DFT results

formula, system, method, remark, result
monoclinic hafnium oxide, "carbon-copper pair (C_O–Cu_i), charge 0, spin 1/2, on the O site with 4 Hf at a mean 2.20 Å, about C1 symmetry, nucleus: O with 3 Hf at 2.05 to 2.14 Å, 2.9 Å from the atom with the most spin", r²SCAN on HSE06 geometries, -, quadrupole coupling eQVzz/h of ¹⁷O 0.61 MHz; net spin on the atom (in its Voronoi cell) 0.027 electrons
amorphous 1:2:1 indium-gallium-zinc oxide, "Zn atom (bonded to 5 O at 1.93 to 2.15 Å), defect-free, quenched sample 6", LAK on r²SCAN geometries, such values missed their lab check; a learned potential made the glass, quadrupole coupling C_Q of ⁶⁷Zn 24.3 MHz